Calculated properties

Compound	Symmetry	System	Theory	Remark	Result
HfSiN2	P4/mmm, No. 123	-	PET-OMat-S (machine-learned potential)	-	shear modulus (Hill average) 65.00 GPa; Young's modulus (Hill average) 175.2 GPa; elastic constant C11 336.9 GPa; elastic constant C12 135.4 GPa; elastic constant C13 102.8 GPa; elastic constant C33 367.6 GPa
Ti3Mo3Al2C4	P-3m1, No. 164	-	PBEsol	doubtful: the average over energy may be far from the value at the Fermi level itself, and can even change the other way	density of states within about 0.4 eV of the Fermi level 0.441 states/eV per atom
Ba2AlNbO6	Fm-3m	-	PBE+D3(BJ)	-	lowest optical phonon at the zone centre (negative if imaginary) 134.2 cm⁻¹
inverse perovskite Ti3AlN	-	-	LDA	without LO-TO splitting	top optical phonon 671 cm⁻¹
TaW2	Fmmm	+1% uniaxial strain along [100]	PBEsol	-	density of states within about 0.2 eV of the Fermi level 0.446 states/eV per atom; mean Fermi velocity 7.815 10⁵ m/s; energy relative to the unstrained cell 1.788 meV/atom; uniaxial stress, positive in tension 3.522 GPa
InGa3Al2N6	P3m1	-	PBE	-	volume 12 Å³ per atom
In2Al2S5O	C2, No. 5	uniaxial strain ε = +2% along [100]	PET-OMAD-S+D3(BJ) (machine-learned potential)	-	energy relative to the unstrained cell 2.027 meV/atom; uniaxial stress, positive in tension 1.909 GPa
Ba2TiTaO6	P4/mmm, No. 123	+0.5% (001) biaxial strain	PBEsol	-	strain normal to the (001) plane -0.314 %
ordered PbZr0.5Ti0.5O3	P4/mmm, No. 123	-	PBE	-	lattice constant a 5.749 Å; lattice constant c 4.107 Å; density 7.945 g/cm³; mean distance to the nearest neighbour 2.174 Å; shortest distance from Ti to its first shell of neighbours 1.966 Å; longest distance from Ti to its first shell of neighbours 2.054 Å
Ga2SiO5	Pnnm, No. 58	+1% (010) biaxial strain	r2SCAN+D3(BJ)	doubtful	hole mass (harmonic mean over directions) 4.293 m_e
SnSSe	P2/m, No. 10	[001] axis strained by +3%, remaining dimensions unchanged	PBE+D3	-	lowest optical phonon at the zone centre (negative if imaginary) 63.81 cm⁻¹
Zn5C2Te	P-62m, No. 189	-3% equibiaxial strain in (0001), other strain components zero	BLYP+D3	-	energy relative to the unstrained cell 18.51 meV/atom; mean in-plane stress, positive in tension -6.237 GPa
hafnium ditelluride (HfTe2)	P-3m1, No. 164	-1% (0001) biaxial strain	PBE+D3(BJ)	without LO-TO splitting	top optical phonon 187 cm⁻¹
Co4PtSi10	C2/m	-	MACE-MPA-0 (machine-learned potential)	-	shear modulus (Hill average) 50.86 GPa; Young's modulus (Hill average) 138.8 GPa
NiCoRuAl3	P4mm	-	r²SCAN	doubtful: it includes the strain energy of another functional's geometry	energy of formation -0.7 eV per atom
GeSc2S2Te2	R3m, No. 160	-	r2SCAN+rVV10	-	density of states within about 0.2 eV of the Fermi level 0.827 states/eV per atom
LuBiAl2O6	R3, No. 146	-1.2% (0001) biaxial strain	mBJ	-	hole mass (harmonic mean over directions) 1.721 m_e
Cs2PbF6	Fm-3m	on the lattice of Cs2GeF6	PET-MAD-S 1.6 (machine-learned potential)	-	longitudinal speed of sound in a polycrystal 2.838 km/s; transverse speed of sound in a polycrystal 1.692 km/s; elastic Debye temperature 205.1 K
ordered Mg0.2Hg0.2Zn0.6S	R3m, No. 160	-	LDA	-	energy of formation -0.8 eV per atom
YGa2Al3N6	Cm, No. 8	-	PBE	-	hole mass (harmonic mean over directions) 1.423 m_e
Mo8N5	P-4m2, No. 115	lattice parameters set to Ti8N5 values	r²SCAN	-	mean distance to the nearest neighbour 2.108 Å; mean distance from the Mo site to its first shell of neighbours 2.136 Å
Li2Mn3NbO8	C2/m, No. 12	-	PBE	-	largest spin moment on one atom 3.530 μB
ordered Hf0.75Ti0.25Se2	-	ultrathin sheet, uniaxially strained in-plane by +1%, normal to a shortest lattice vector, remaining dimensions unchanged	PET-OMat-S (machine-learned potential)	-	energy relative to the unstrained cell 0.866 meV/atom; uniaxial stress, positive in tension 0.660 N/m
SnSiO4	Pc	-1% biaxial strain in the (001) plane	LDA	-	theoretical band gap 2.7 eV